Calculated properties

With r2SCAN, we obtain for Cs2RbKCl4 in P2/m a conduction-band effective mass of 0.43 m_0.

Calculations on Ca4BiTe2Br in I4/mmm with HSEsol yield a conduction-band effective mass of 0.34 m_0.

Calculations on InAl3P2SbAs in Cm with mBJ yield a conduction-band effective mass of 0.26 m_0.

Calculations on ZnN6 in C2 with PBEsol (remark: doubtful) yield a conduction-band effective mass of 1.42 m_0.

With GAM, we obtain for ScCuSe2 in P-421m a conduction-band effective mass of 0.91 m_0.

Calculations on K2ThPbSeS3 in Pm with r2SCAN yield a conduction-band effective mass of 0.88 m_0.

With HSE06, we obtain for Al5As2Bi3 in R3m a conduction-band effective mass of 0.05 m_0.

With r2SCAN, we obtain for CsLiSeO4 in F-43m a conduction-band effective mass of 0.66 m_0.